Compound, Theory, Effective mass of holes in a direction inclined at 5° to [10−1] [m_e], Hole mass along the b-axis [m_e], m* of holes at 25° from the normal to (100) [m_e]
double perovskite NbInCa2O6, r²SCAN, 4.2, 4.3, 5.3